Q: What does r2SCAN give for La migration by the vacancy mechanism in RhSi (Pnma) (on Si's site, paired with a vacancy of Si, axes b < a < c)?
A: The q_Bader(La) at the transition state is 1.28 e, the m_La at the TS is 0 Bohr magnetons, the relaxation volume at the saddle point is 16.5 Å^3, the minimum La-Rh distance at the transition state is 2.51 Å and the minimum La-Si distance at the transition state is 2.90 Å.

Task: estimate the r2SCAN result for a Cl-for-O substitution neighboring a Ca-for-Zr substitution (Cl_O–Ca_Zr) in monoclinic zirconium(IV) oxide (lowest-energy configuration for each charge state) (remark: not checked against measurements).
Answer: charge-state -1 relaxation volume, Fermi level pinned to the valence band edge 9.9 Å^3, relaxation volume for q = -1, EF at the CBM 9.7 Å^3, sensitivity of the defect formation energy to biaxial tensile strain in the (001) plane, charge state -1, electron chemical potential at the VBM -392 meV/% and strain coefficient of the formation energy for uniaxial stress along [100], tension positive, charge state q = -1, EF = VBM -84 meV/%

Task: estimate the r2SCAN result for Ta-decorated Σ3 (111)[1-10] STGB of BCC W (replacing W, 5.75 solute atoms per nm²).
Answer: smallest distance between an tantalum atom and any tungsten atom 2.88 Å, Bader charge on the tantalum solute 1.00 e and solute-induced expansion normal to the boundary (relative to the clean boundary) 0.11 Å

Q: What does RPBE ΔSCF on r2SCAN+rVV10 geometries give for a Cl atom (bonded to 3 Ta of the surface) of the adsorbed product of the step TaCl5 → TaCl4* + Cl* on pristine Ta(110) (coverage 0.81 × 10¹⁴ cm⁻²) (remark: its lab check passed, but had no case like this; the product may have lower forms)?
A: The BE(Cl 2p3/2) relative to the Fermi edge with single-line experimental calibration is 199.83 eV.

Q: What does r2SCAN give for an O atom (bonded to 1 In, 2 Ga and 1 Zn at 1.95 to 2.18 Å) in amorphous In-Ga-Zn oxide (In:Ga:Zn = 3:2:1) (defect-free, quenched sample 3) (remark: such values missed their lab check; a learned potential made the glass)?
A: The oxygen-17 quadrupolar coupling C_Q is -3.23 MHz and the asymmetry parameter of the nuclear quadrupole interaction is 0.79.

Q: What does RPBE give for O diffusion along the coincidence interface of Cu(111) with N-terminated WC-type TaN(0001) (4:3 coincidence cell, rotation angle 30°, TaN strained by -0.6% and -0.6%) (remark: the same calculation in r2SCAN missed its lab check; an idealized interface)?
A: The relative energy of substitutional O, referenced to the most stable O state there is 0.00 eV and the relative stability of the O interstitial (energy above the lowest-energy O state there) is 0.18 eV.

Q: What does BEEF-vdW on rev-vdW-DF2 geometries give for an ordered monolayer of the thiol C8H18S (R-SH → RS* + ½ H2, R = octyl) on pristine Ni(111) (molecules packed at 4.81 per nm², 1 to a cell) (remark: not checked against measurements)?
A: The monolayer formation energy per molecule from the uncoated substrate and the vapor (negative values favorable) is -1.64 eV and the substrate workfunction (WF) before SAM deposition is 5.27 eV.

Task: estimate the PBE0-D3(BJ) on r2SCAN+rVV10 geometries result for the reaction Si-H + HCl → Si-Cl + H2 of one molecule with one Si-H bond in a-Si:H with C_H = 10 at.% (simulation cell: H12Si108) (one typical site, bond length 1.5 Å, first shell of attacked Si: H 1.50 Å, Si 2.33 Å, Si 2.35 Å, Si 2.48 Å, first shell of leaving H: 1 Si) (remark: barely checked against measurements; a learned potential made the glass; probably about 0.2 eV too low, to judge by coupled cluster on molecules).
Answer: energy barrier relative to the most stable pre-reaction complex at the bond 0.34 eV

Q: What does r2SCAN+rVV10 give for ClF3 adsorbed on bare Cu2O(111) (coverage 0.81 per nm², reacted: split into Cl (on Cu) and 3 × F (on Cu), 3 Cl-F bonds opened) (remark: not checked against measurements; the gap nearly closes, so it's sensitive to the cell and method; distant slab atoms move, so it may depend on the cell's size; the surface is metastable, as it has a lower form)?
A: The reactive adsorption energy relative to the gas-phase molecule (negative = exothermic) is -8.56 eV.

Task: estimate the harmonic transition-state theory on optB88-vdW//rev-vdW-DF2 result for the reaction Cu(Me-amd)* → Cu(CH3NC(CH2)NCH3)* + H* on Al/Cu-terminated θ-CuAl2(101) (Me-amd: N,N'-dimethylacetamidinate) (remark: the same calculation in rev-vdW-DF2 missed its lab check on barriers).
Answer: log10 k_fwd (s⁻¹) at 200 °C -1.8, log10 k_fwd (s⁻¹) at 300 °C 0.5, log10 k_fwd (s⁻¹) at 400 °C 2.1, log10 of the backward rate constant in site⁻¹ s⁻¹ at 300 °C and unit coverages 6.5 and reactive sticking coefficient at 300 °C (log10) 0.0

Q: What does HSE06-D3(BJ)//r2SCAN+rVV10 give for the etch step (*Ge)GeI3 + I(g) → *Ge• + GeI4(g) (I• breaking the last Ge-Ge back bond; once the site has reacted with 2 HI) on Ge(111), with one H on each top Ge atom (1.25 nm² cell) (remark: not checked against measurements; its electronic state is in doubt; without the halogen atom's spin-orbit coupling)?
A: The E_rxn, isolated reactants to isolated products is -0.63 eV.

Q: What does HSE06 give for N on O's site in amorphous In-Ga-Zn oxide (In:Ga:Zn = 1:2:1) (at an O site originally bonded to Ga at 1.82 Å, Ga at 1.87 Å, In at 2.08 Å) (remark: a learned potential made the glass; not checked against measurements, and a related check on crystals missed; a single hole may be bound too weakly; one site in one model; includes a lasting rearrangement of the glass)?
A: The effective electron correlation energy (U) is 0.66 eV.

Q: What does r2SCAN give for an interstitial Cr atom neighboring a substitutional B dopant (Cr_i–B_Si) in elemental silicon (charge 0, C3v symmetry, local vibrational mode: the only one found about its light atoms) (remark: further local modes may be missing)?
A: The change in harmonic wavenumber when the defect's boron-11 atom is replaced by boron-10 is 29.0 cm-1 and the Δω_harm (²⁸Si→³⁰Si, one Si at 2.07 Å from defect B) is -2.3 cm-1.

Task: estimate the HSE06 on r2SCAN geometries result for an O atom (bonded to 3 Zn at 1.87 to 1.91 Å) in amorphous Ga-Zn oxide (Ga:Zn = 1:2) (defect-free, quenched sample 7) (remark: such values missed their lab check; a learned potential made the glass).
Answer: oxygen-17 quadrupolar coupling C_Q 3.90 MHz

Q: What does HSE06 ΔSCF on r2SCAN+rVV10 geometries give for a C atom (in C8H11O2Si; bonded to H and 2 C; one of 5 alike) of the adsorbed product of the step O-H* + SiPh(OMe)3 → O-SiPh(OMe)2* + MeOH on OH-terminated α-cristobalite SiO2(101) bearing 4.9 single Si–OH groups per square nanometer (coverage 0.61 × 10¹⁴ cm⁻²) (remark: not checked against measurements; the product may have lower forms)?
A: The core-level C 1s binding-energy shift (relative to C bonded to H and 2 C in gaseous SiPh(OMe)3, a mean over 2 such atoms) is 0.29 eV.

Task: estimate the HSE06 ΔSCF on r2SCAN+rVV10 geometries result for a surface Ga atom (bonded to 3 N, and to Cl of the adsorbate; 0.2 Å below the adsorbate-free surface's top heavy atom) beside intact adsorbed Cl2 on bare GaN(10-10) (coverage 1.01 per nm²) (remark: its lab check passed, but had no case like this; at best metastable, as a reacted form is lower).
Answer: Ga 2p3/2 chemical shift referenced to the substrate's own Ga 2p3/2 line 0.75 eV

Task: estimate the HISS result for a Cr-for-Si substitution (Cr_Si) in sinoite (disilicon dinitride oxide) (spin magnetic moments of 3 and 4 μB in charge states -1 and -2, respectively) (remark: this method missed its lab check).
Answer: E(-2/-1) - E_VBM 5.45 eV and E_CBM - E(-2/-1) 1.98 eV

Task: estimate the harmonic transition-state theory on RPBE//rev-vdW-DF2 result for the surface reaction MoI4(ad) → MoI3(ad) + I(ad) on the Si termination of tetragonal MoSi2(112) in the presence of preadsorbed Si (16.9 atoms per nm²) (in-plane cell area 1.24 nm²) (remark: the surface itself rearranges; the layer rearranges into a lower form than its reference; the layer has a lower arrangement that the search missed; counts from the reactant's rearranged layer; may be too fast, as any rise to the separated fragments isn't counted).
Answer: log10 k_fwd (s⁻¹) at 200 °C 9.9, log10 k_fwd (s⁻¹) at 300 °C 10.4 and log10 k_fwd (s⁻¹) at 400 °C 10.7

Q: What does PBEsol give for silicon-doped rocksalt Zn0.67Mg0.33O, dopant site fraction 4.17%, compensating cation-vacancy site fraction 4.17% (zero pressure, one Zn28Mg16Si2O48 SQS) (remark: not checked against measurements)?
A: The cell length a is 4.232 Å.

Task: estimate the rev-vdW-DF2 result for the decomposition of surface-bound CO2 to surface-bound CO and O on Ir(211) already carrying 9.1 O adatoms per nm² (in-plane cell area 1.09 nm²) (remark: the layer has a lower arrangement that the search missed; the layer rearranges into a higher form than its reference, and a lower one may exist; the search may have missed a lower arrangement of the layer).
Answer: O–C distance in the transition state, breaking bond 1.79 Å, absolute value of the transition-state imaginary frequency, frozen slab 270 cm-1, net adsorbate charge at the transition state from Bader analysis -0.80 e and ZPE difference between transition state and initial state -0.05 eV

Q: What does RPBE+D4 give for Al-for-Mo substitution at the commensurate interface of tetragonal MoSi2(110) with two-layer graphene (1 solute atom/0.71 nm², supercell matching 4:13 surface cells, rotation θ = 13.9°, ε(graphene) = 2.1%, 1.8%) (remark: not checked against measurements; an idealized interface, with no sites tried inside the graphene)?
A: The solute binding energy at the most stable site relative to a substitutional site in bulk MoSi2, negative if bound is -2.85 eV.

Q: What does HSE06 on r2SCAN geometries give for an O atom (bonded to 2 In and 2 Ga; 2.45 Å from the defect) at an O vacancy holding two H (charge +2; as one H on metal and a hydroxyl; the missing O was bonded to 2 In and 2 Ga; nearest metals Ga at 1.9 Å, Ga at 2.4 Å, In at 2.5 Å, In at 3.0 Å and In at 3.4 Å) in amorphous In-Ga-Zn oxide (In:Ga:Zn = 2:3:1) (remark: such values missed their lab check; a learned potential made the glass)?
A: The oxygen-17 quadrupolar coupling C_Q is 3.69 MHz.

Task: estimate the PBEsol result for Si migration in bulk Mo (remark: the same calculation in r2SCAN missed its lab check).
Answer: sum of migration energy and any defect formation energy 4.08 eV

Q: What does HSE06 on r2SCAN geometries give for an O atom (bonded to 1 Ga and 2 Zn; 3.19 Å from the defect) at interstitial H (charge -1; as H on metal; nearest metals Zn at 1.7 Å, Zn at 1.7 Å, Ga at 2.5 Å, Ga at 3.1 Å and Ga at 3.3 Å) in amorphous gallium zinc oxide with an atomic Ga:Zn ratio of 2:1 (remark: such values missed their lab check; a learned potential made the glass; usually not the lowest form at this charge; includes a lasting rearrangement of the glass)?
A: The oxygen-17 quadrupolar coupling C_Q is 4.87 MHz.

Q: What does PBEsol give for F diffusion along the (11-22)[1-100] symmetric tilt grain boundary in hcp Ru (remark: the same calculation in r2SCAN missed its lab check)?
A: The segregation energy, E_seg, with respect to the most stable bulk site in Ru (negative for attraction) is -0.99 eV.

Task: estimate the r2SCAN+rVV10 result for polar orthorhombic (Pca21) Hf0.75Zr0.25O2 with Al on 6.25% of the cation sites and compensating vacancies on 1.56% of the O sites (stress-free, one quasi-random Hf23Zr7Al2O63 cell, uniform polarization reversal with oxygen crossing the cation planes, through Pbcm) (remark: not checked against measurements).
Answer: polarization switching barrier 147.5 meV per formula unit, reaction energy of polarization switching, E_final − E_initial, without dopant rearrangement 10.3 meV per formula unit and spontaneous polarization Ps (half the switched charge along c) 72.4 μC/cm2

Task: estimate the ωB97X-D3(BJ) result for the gas-phase conversion of Co(CH2CHCH2)(CO)3 to Co(SiCl3)(CO)3 via silylation by SiHCl3 with release of CH3CHCH2.
Answer: activation entropy at 298 K and 1 bar relative to the separated reactants on the singlet surface -172.8 J/(mol K) and ZPE contribution to ΔH‡ relative to the separated reactants on the singlet surface -1.1 kJ mol⁻¹

Q: What does PBEsol with a finer k-mesh on r2SCAN+rVV10 geometries give for a shorted capacitor of wurtzite Al0.67Sc0.33N (0001) between Ti-ended TiN(111) electrodes (8 cation planes thick, ordered alloy with zigzag chains of the rarer cation, rock-salt TiN strained to fit the film, abrupt single-domain model, polarized from bottom to top, with one added H atom in the bottom electrode, one per 55 Å², neutral cell) (remark: not checked against measurements; the electrode is strained by up to 5.6%)?
A: The uncorrected formation energy of the extra H referenced to H2 at 0 K is 2.47 eV.

Task: estimate the LDA result for (Y, Nb):HfO2, antipolar orthorhombic Pbca, Y/(all cations) = 6.25%, Nb/(all cations) = 6.25% (coherent with the (001) plane of the polar phase at -2% biaxial strain, in its own most stable orientation, one SQS supercell (Hf28Y2Nb2O64)) (remark: not checked against measurements).
Answer: energy relative to the polar orthorhombic Pca2_1 film -47.5 meV per formula unit

Q: What does r2SCAN + T-matrix and Boltzmann transport give for interstitial Zn in beta-Ga2O3 (C2/m) (charge +2, no free-carrier scattering, 1e20 defects/cm³) (remark: this method missed its lab check on dopants that give free carriers; the defect's scattering is probably a little low; the longest shear waves are probably too slow)?
A: The average phonon-defect scattering rate at 1 THz due to force-constant changes only is 0.96 ns⁻¹.

Task: estimate the HSE06 on r2SCAN geometries result for an O atom (bonded to 3 Ga; 3.63 Å from the defect) at an O vacancy holding one H (charge -1; as H on metal; the missing O was bonded to 1 In and 2 Ga; nearest metals Ga at 1.8 Å, In at 2.1 Å, Ga at 2.1 Å, Ga at 3.4 Å and Ga at 3.6 Å) in amorphous In-Ga oxide (In:Ga = 1:5) (remark: such values missed their lab check; a learned potential made the glass; metals trap two of the electrons, and in HSE06 such forms are almost never as stable as charge +1).
Answer: oxygen-17 quadrupolar coupling C_Q 5.56 MHz

Q: What does r2SCAN give for an In atom (bonded to 5 O; 2.90 Å from the defect) at interstitial H (charge +1; as a hydroxyl; nearest metals In at 2.4 Å, In at 2.4 Å, In at 2.8 Å, In at 2.9 Å and In at 2.9 Å) in amorphous In-Ga oxide (In:Ga = 3:1) (remark: not checked against measurements; a learned potential made the glass; without the cell's charged background, about 0.2 eV higher per unit of positive charge; with the core hole its sign may differ)?
A: The initial-state In 1s core-level binding energy shift relative to the In average in the defect-free film is 0.37 eV and the initial-state In 1s core-level binding energy shift relative to the same atom in the defect-free structure is 0.26 eV.